Calculated properties

According to mBEEF, CoRuCuAl3 in I4/mmm (remark: doubtful: it includes the strain energy of another functional's geometry) has a ΔH_mix relative to Ru2CuAl3 (P4/mmm) and Co2CuAl3 (P4/mmm) of 3.002 meV/atom.
According to r2SCAN, CoRu3Cu2Al6 in I4mm, No. 107 (remark: doubtful) has a ΔH_mix relative to Ru2CuAl3 (P4/mmm) and Co2CuAl3 (P4/mmm) of 9.759 meV/atom.